First-principles data

α-alumina [R-3c], Ca–Zr complex (Ca_Al–Zr_Al), charge +2, spin 1, about C1 symmetry, nucleus: Al with 6 O at 1.80 to 2.03 Å, 1.97 Å from the atom with the most spin, mean of 2 alike | r²SCAN on HSE06 geometries (remark: the isotropic part lacks core polarization) | ²⁷Al isotropic hyperfine coupling constant: -6.97 MHz | axial part b of the aluminum-27 hyperfine interaction (A∥ = A_iso + 2b): -0.29 MHz
hexagonal lanthanum oxide, Si–O complex (Si_La–O_i), charge 0, spin 1/2, about C1 symmetry, nucleus: La with 7 O at 2.35 to 2.74 Å, 2.64 Å from the atom with the most spin, mean of 2 alike | HSE06 hybrid DFT (remark: this charge is never the stable one; the isotropic part lacks core polarization) | ¹³⁹La isotropic hyperfine coupling constant: -11.2 MHz | lanthanum-139 axial hyperfine parameter b (with A∥ = a + 2b): -1.18 MHz
NbAl3 [I4/mmm], B migration by the interstitial mechanism | PBEsol on rescaled r²SCAN geometries (remark: not checked against measurements) | diffusion barrier in the (001) plane without zero-point correction: 2.21 eV | ZPE-corrected (001) in-plane migration barrier (ZPE from r2SCAN): 2.16 eV
inward migration of atomic nitrogen at the (100) surface of rhodium, weakest-bound of 3 N adatoms per supercell (5.2 atoms/nm²), from its preferred subsurface site in the top 2.15 Å to its preferred site 2.15 to 4.3 Å below the surface, others still adsorbed | rev-vdW-DF2 + harmonic transition-state theory (remark: not checked against measurements) | log₁₀(k/s⁻¹) at 200 °C: -7.2 | log₁₀(k/s⁻¹) at 300 °C: -3.6 | log₁₀(k/s⁻¹) at 400 °C: -1.1
reaction 1.723 W(s) + HCOOH(g) → 0.04255 W17O47(s) + WC(s) + H2(g) | rev-vdW-DF2 (remark: not checked against measurements) | electronic energy of reaction: -2.75 eV | reaction Gibbs energy at 200 °C with all gaseous species at partial pressures of 1 bar: -2.60 eV | reaction Gibbs energy at 300 °C with all gaseous species at partial pressures of 1 bar: -2.52 eV | reaction Gibbs energy at 400 °C with all gaseous species at partial pressures of 1 bar: -2.45 eV
reactant complex of the gas-phase reaction MoCp2 + B(OH)(OSiH3)2 → MoH(OB(OSiH3)2)Cp2, triplet; second reactant: a molecular model of boron's hydroxyl; surface modeled: silica | ωB97M-V//ωB97X-D3(BJ) (remark: not checked against measurements) | enthalpy minus the summed enthalpies of the isolated reactants, all at 298 K: -28.5 kJ/mol
amorphous gallium zinc oxide with an atomic Ga:Zn ratio of 2:1, O atom (neighbours Ga at 1.94 Å (which has 4 O), Ga at 1.96 Å (4 O), Ga at 1.99 Å (4 O)), defect-free, melt-quenched sample 3, broadened by 1 eV, energy scale aligned to the experimental peak of ZnO | r²SCAN with half a core hole (remark: not checked against measurements; a learned potential made the glass) | X-ray absorption cross-section σ at O K-edge peak 1 of 2: 1.32 Mb | O K-edge absorption cross section at the 2nd of 2 peaks: 1.14 Mb
the gas-phase protolysis SiH2I2 + PH3 → PH2SiH2I + HI | r²SCAN-D4//ωB97X-D3(BJ) (remark: the same calculation in ωB97M-V missed its lab check on activation energies) | enthalpy of the singlet transition state relative to the separated reactants at 298 K: 81.9 kJ/mol
a-InGaZnO (In:Ga:Zn = 5:1:3), O atom (bonded to 2 In, 1 Ga and 1 Zn; 2.86 Å from the defect) at interstitial H (charge -1; as a hydroxyl; nearest metals Ga at 2.3 Å, Zn at 2.4 Å, In at 2.7 Å, Zn at 2.8 Å and In at 2.9 Å) | r2SCAN meta-GGA (remark: not checked against measurements; a learned potential made the glass; it may ionize in a larger cell; metals trap two of the electrons, and in HSE06 such forms are almost never as stable as charge +1; includes a lasting rearrangement of the glass; without the cell's charged background, about 0.2 eV higher per unit of positive charge; with the core hole its sign may differ) | O 1s binding energy shift in the initial-state approximation, relative to the O mean in the pristine film: -0.24 eV | initial-state ΔBE(O 1s) vs. the same atom without the defect: -0.27 eV
gaseous ZnMe(iBu), name: isobutyl(methyl)zinc | CCSD(T)//ωB97X-D3(BJ) (remark: not checked against measurements) | first adiabatic ionization energy: 8.40 eV
amorphous In-Zn oxide (In:Zn = 1:3), Zn atom (neighbours O at 2.04, 2.07, 2.09, 2.12 and 2.12 Å; nearest metal Zn at 2.99 Å), defect-free, quenched sample 7 | r²SCAN ΔSCF (remark: not checked against measurements; a learned potential made the glass) | Zn 2p chemical shift in binding energy, referenced to the average of all Zn sites in the defect-free film: -0.03 eV
ordered Hf0.5Zr0.5O2 [Pc], O-site C (C_O), 2Hf+2Zr-coordinated O site (mean 2.19 Å), net spin polarization 1 μB in the -1 charge state and 0 μB in the -2 charge state | HSE06 hybrid DFT (remark: one charge is never the lowest (negative U); the host also self-traps holes; such barriers missed their lab check, and real ones can be far lower) | ΔEb for h⁺ capture (Marcus), initial charge state -2: 0.87 eV
monoclinic ZrO2 [P21/c], Au on Zr's site, charge -3, atom: Zr with 7 O at 1.97 to 2.39 Å and 1 Au at 2.84 Å, 2.8 Å from the defect | r2SCAN meta-GGA | ground-state Bader charge of Zr: 2.61 e | defect-induced change in the Bader charge on zirconium: -0.05 e
Re interstitial in a-MoN, starting positions at the largest voids, after relaxation, mean over sites | PBEsol on r²SCAN geometries (remark: not checked against measurements; a learned potential made the glass; the glass settled further at some sites) | solution energy with respect to elemental bulk Re: 0.74 eV
an Al vacancy near the interface of amorphous Al2O3 on amorphous InGaZnO4, 1.8 Å into the amorphous Al2O3 from interface 1 | HSE06 hybrid DFT (remark: one site in one model; a metastable level; includes a wider rearrangement of the stack; this method missed its lab check) | ε(-1/-2) − E_VBM, a-InGaZnO4: 1.58 eV | ε(-2/-3) − E_VBM, a-InGaZnO4: 1.02 eV
the gas-phase protolysis Rh(MeCp)(chd) + CH3SH → Rh(CH3S)(chd) + MeCpH, MeCpH: 1-methylcyclopentadiene, chd: 1,3-cyclohexadiene | transition-state theory with Eckart tunneling on ωB97M-V//ωB97X-D3(BJ) (remark: this method missed its lab check on rates; part of the path wasn't followed, so the barrier may be higher) | log10 of the bimolecular rate constant in cm³/(molecule·s) at 100 °C (high-pressure limit): -28.3 | log10 of the bimolecular rate constant in cm³/(molecule·s) at 200 °C (high-pressure limit): -25.5 | log10 of the bimolecular rate constant in cm³/(molecule·s) at 300 °C (high-pressure limit): -23.6 | log10 of the bimolecular rate constant in cm³/(molecule·s) at 400 °C (high-pressure limit): -22.3
gaseous Hf(CF3)(NMe2)3, name: tris(dimethylamido)(trifluoromethyl)hafnium | ωB97M-V without VV10//ωB97X-D3(BJ) (remark: not checked against measurements) | mean static electronic polarizability ⟨α⟩: 24.0 Å^3
C [Fd-3m], O on C's site next to Sn on C's site, charge -2, C1 but nearly Cs symmetry, local vibrational mode: the only one found about its light atoms, mainly a stretch of C-O | HSE06 at r²SCAN's lattice | harmonic wavenumber: 1717 cm-1
F migration (inward) at NiSi2(111) (Si termination), adsorbed fluorine at 5.9 atoms per nm² (3 per cell), only the most loosely bound atom leaving the adlayer, from its most favorable surface site to its most favorable site at most 2.58 Å below the surface | BEEF-vdW on rescaled rev-vdW-DF2 geometries (remark: not checked against measurements; a whole plane shifted sideways, so it may depend on the slab's size; the saddle leads to a state with another adatom moved) | overall activation energy (no ZPE): 4.03 eV
dissociation of adsorbed Al(C2H5)2Cl into Al(C2H5)2* and Cl* on Al-terminated Ni2Al3(10-11) | harmonic transition-state theory on optB88-vdW//rev-vdW-DF2 (remark: the same calculation in rev-vdW-DF2 missed its lab check on barriers) | log10(kf/s⁻¹) at 200 °C: 8.3 | log10(kf/s⁻¹) at 300 °C: 8.9 | log10(kf/s⁻¹) at 400 °C: 9.4 | 300 °C reverse rate constant per site at unit coverages, log10(k/s⁻¹): 8.8 | log10 of the reaction probability per gas-surface collision at 300 °C: 0.0
Zr solute at the (11-22)[1-100] symmetrical tilt grain boundary in hcp Ru, 1 solute atom per 0.95 nm² | RPBE (remark: only its sign in r2SCAN was checked against measurements) | change in ideal work of separation per segregant atom, Rice-Wang thermodynamic model, segregant at its most favourable site on either fracture surface (negative if embrittling): -0.80 eV
Sn6 adsorbed on single-layer 1T-SnS2, lowest-energy geometry found, no chemical reaction with the support | HSE06+D3(BJ)//r²SCAN+rVV10 (remark: the same calculation in r2SCAN+rVV10 missed its lab check) | energy gain per atom on clustering of isolated adatoms (positive if clustering is favourable): 0.67 eV | average binding energy per atom of the supported cluster, free-atom reference (positive = bound): 2.96 eV | E_4 + E_2 − EN (adsorbed clusters, N the total number of atoms): 1.66 eV
otherwise adsorbate-free Si(001)-(2×1), reaction F* + H* → HF(g) (recombinative desorption) at facing atoms of two dimer rows (Ge-F and Ge-H), periodic surface cell, 2.36 nm² | transition-state theory on r²SCAN+rVV10 (remark: this method missed its lab check on barriers; a state with two lone dangling bonds may have a lower, spin-polarized form) | log10 of k in 1/s for the activated step at a temperature of 400 °C: -0.2 | log10 of k in 1/s for the activated step at a temperature of 600 °C: 3.0 | log10 of k in 1/s for the activated step at a temperature of 800 °C: 5.0 | log10 of k in 1/s for the activated step at a temperature of 1000 °C: 6.3
amorphous Ta2O5 with 4.7 OH per nm², surface Ta atom (bonded to 6 O; 3.8 Å below the adsorbate-free surface's top heavy atom) beside the adsorbed product of the step O-H* + O-Ta(NtBu)(NEt2)2* → (O)2Ta(NtBu)(NEt2)* + HNEt2 (earlier: Ta(NtBu)(NEt2)3 binds at O-H and loses NEt2 as HNEt2), coverage 0.79 per nm² | PBEsol ΔSCF on r²SCAN+rVV10 geometries (remark: its lab check passed, but had no case like this; one small patch, and a learned potential made the glass; the surface is metastable, as it has a lower form; its calibration, in a metal, may not carry over; the product may have lower forms; less sure for a transition metal in a compound) | Ta 4f7/2 core-level binding energy (CLBE, from the surface's pre-adsorption vacuum level, aligned to one measured peak): 30.41 eV